DFT results

Sc5Ga2N7 in C2/m was studied in r2SCAN, where its formation energy per atom equals -1.57 eV atom⁻¹.
Within LDA, GaB2P2Sb in P3m1 (remark: doubtful: it includes the strain energy of another functional's geometry) is found to have a formation energy per atom of 0.05 eV atom⁻¹.
Sc4Au3In in R-3m was studied in PET-MAD-S 1.6 (machine-learned potential), where its formation energy per atom equals -0.78 eV atom⁻¹.
MoRh3Zn2 in P4/mmm was studied in r2SCAN+rVV10, where its formation energy per atom equals -0.36 eV atom⁻¹.
Within MACE-MPA-0 (machine-learned potential), Sc2GeTe in P6_3/mmc is found to have a formation energy per atom of -1.06 eV atom⁻¹.
SrPd2Ga in P63/mmc was studied in HSE06 (remark: doubtful: it includes the strain energy of another functional's geometry), where its formation energy per atom equals -0.84 eV atom⁻¹.
KInGe2O6 in C2/c was studied in HSE06, where its formation energy per atom equals -1.77 eV atom⁻¹.
Within HSE06, Ca2PdPtIn in C2 is found to have a formation energy per atom of -0.90 eV atom⁻¹.
Within HSE06, MnFe2PtNi4 in Amm2 is found to have a formation energy per atom of -0.31 eV atom⁻¹.
Within rVV10, Hf4C2AsSe in P-6m2 (remark: doubtful: it includes the strain energy of another functional's geometry) is found to have a formation energy per atom of -1.01 eV atom⁻¹.
Within r2SCAN, Ag2Cu7 in C2/m is found to have a formation energy per atom of 0.07 eV atom⁻¹.
MnFePd4Al8 in P2/m was studied in PET-OMat-S (machine-learned potential), where its formation energy per atom equals -0.62 eV atom⁻¹.